Computed values

With DFT-r2SCAN, we obtain for Si impurity at the Σ9 (221)[1-10] symmetric tilt grain boundary in face-centered cubic Cu (most favorable segregation site, 1 solute per 0.77 nm²) a shortest Si-Cu distance from the solute of 2.33 Å, a Bader charge of the Si solute of 0.13 e and a Voronoi volume of the Si solute of 11.3 Å³.